Computed values

Compound, Space group, Method, Cell volume per atom [Å3/atom]
NbWSi4, Amm2, PET-OMat-S (machine-learned potential), 14.5